Q: What does MACE-MPA-0 (machine-learned potential) give for Pd₃Y₂Mg (P4/mmm)?
A: The average volume per atom is 20.0 Å^3/atom.

Task: estimate the DFT-r2SCAN result for CuTa₂O₆ (copper(II) tantalate) (P-1) (remark: not the ground state).
Answer: average volume per atom 12.4 Å^3/atom

Task: estimate the SevenNet-0 (machine-learned potential) result for CrAg₂Cs₂Te₄ (C2/m).
Answer: average volume per atom 33.5 Å^3/atom

Q: What does rVV10 give for HfSn2PtSe8 (Cm)?
A: The average volume per atom is 25.8 Å^3/atom.

Task: estimate the PET-MAD-S 1.6 (machine-learned potential) result for Zr4GaSi (I422).
Answer: average volume per atom 20.1 Å^3/atom

Q: What does DFT-r2SCAN give for Hf₃Si₂ (P4/mbm)?
A: The average volume per atom is 17.9 Å^3/atom.

Task: estimate the DFT-PBEsol result for SnGe₃ (Cmcm).
Answer: average volume per atom 25.7 Å^3/atom

Task: estimate the DFT-PBEsol result for Ag₆Co₂Ti₅Zr₃ (I4mm) (remark: doubtful: it relaxed to a cell whose proportions differ from the given one's by over 8%).
Answer: average volume per atom 16.4 Å^3/atom